{"compound": "B2AsP", "space_group": "Pmc21", "method": "RPA@r2SCAN", "energy of mixing from BP and BAs in the P63mc structure [meV/atom]": 10.99}